Calculated properties

We ran RPBE on cubic Laves phase CaIr₂ and found that its density of electronic states g(E) within roughly 0.4 eV on either side of the Fermi level is 0.874 states/eV per atom.